We ran a collision-limit estimate on CCSD(T)//PBE0-D3(BJ) with Lindemann falloff on the gas-phase reaction cyclo[C(CCH)CHCHCHCHCH] → cyclo[C(CCH)CHCCHCHCH] + H (remark: not checked against measurements) and found that its log10 of the upper limit to the rate constant in s⁻¹ at 300 °C in 100 Pa of N₂ is -25.7.

We ran a collision-limit estimate on CCSD(T)//PBE0-D3(BJ) with Lindemann falloff on the gas-phase reaction CH3N(CH3)CH2CH2NCH2 → CH3N(CH2)CH3 + CH2NCH2 (remark: not checked against measurements) and found that its log10 of the upper limit to the rate constant in s⁻¹ at 300 °C in 100 Pa of N₂ is -6.3.

When the gas-phase reaction MoO2Cl → MoO2 + Cl is calculated with a collision-limit estimate on CCSD(T)//PBE0-D3(BJ) with Lindemann falloff (remark: not checked against measurements; a large T1 diagnostic), the log10 of the upper limit to the rate constant in s⁻¹ at 300 °C in 100 Pa of N₂ is -26.7.

We ran a collision-limit estimate on r2SCAN-D4//PBE0-D3(BJ) with Lindemann falloff on the gas-phase reaction MoCl3 → MoCl2 + Cl (remark: not checked against measurements) and found that its log10 of the upper limit to the rate constant in s⁻¹ at 300 °C in 100 Pa of N₂ is -22.1.

We ran a collision-limit estimate on r2SCAN-D4//PBE0-D3(BJ) with Lindemann falloff on the gas-phase reaction WO2 → WO + O (remark: not checked against measurements; spin-orbit coupling is treated only roughly; a ground state's spin is unsure) and found that its log10 of the upper limit to the rate constant in s⁻¹ at 300 °C in 100 Pa of N₂ is -54.2.

When the gas-phase reaction CH3C(CH2)CH3 → CH3CCH2 + CH3 is calculated with a collision-limit estimate on r2SCAN-D4//PBE0-D3(BJ) with Lindemann falloff (remark: not checked against measurements), the log10 of the upper limit to the rate constant in s⁻¹ at 300 °C in 100 Pa of N₂ is -15.0.

When the gas-phase reaction Al(N(CH3)2)Br2 → Al(N(CH3)2)Br + Br is calculated with a collision-limit estimate on r2SCAN-D4//PBE0-D3(BJ) with Lindemann falloff (remark: not checked against measurements), the log10 of the upper limit to the rate constant in s⁻¹ at 300 °C in 100 Pa of N₂ is -20.6.

We ran a collision-limit estimate on CCSD(T)//PBE0-D3(BJ) with Lindemann falloff on the gas-phase reaction MoO2 → MoO + O (remark: not checked against measurements; a large T1 diagnostic) and found that its log10 of the upper limit to the rate constant in s⁻¹ at 300 °C in 100 Pa of N₂ is -46.8.

When the gas-phase reaction cyclo[C(C(CH2)(CH3))CHCHC(CH3)CHCH] → cyclo[C(C(CH2)(CH3))CHCHC(CH2)CHCH] + H is calculated with a collision-limit estimate on PBE0-D3(BJ) with Lindemann falloff (remark: not checked against measurements), the log10 of the upper limit to the rate constant in s⁻¹ at 300 °C in 100 Pa of N₂ is -16.2.

When the gas-phase reaction SiCl2I2 → SiCl2I + I is calculated with a collision-limit estimate on CCSD(T)//PBE0-D3(BJ) with Lindemann falloff (remark: not checked against measurements), the log10 of the upper limit to the rate constant in s⁻¹ at 300 °C in 100 Pa of N₂ is -10.8.

We ran a collision-limit estimate on ωB97M(2)//PBE0-D3(BJ) with Lindemann falloff on the gas-phase reaction CH3C(CH2)OH → CH3C(CH2)O + H (remark: not checked against measurements) and found that its log10 of the upper limit to the rate constant in s⁻¹ at 300 °C in 100 Pa of N₂ is -15.1.

When the gas-phase reaction CH2CCHCCH → CH2CCCCH + H is calculated with a collision-limit estimate on ωB97M(2)//PBE0-D3(BJ) with Lindemann falloff (remark: not checked against measurements), the log10 of the upper limit to the rate constant in s⁻¹ at 300 °C in 100 Pa of N₂ is -15.3.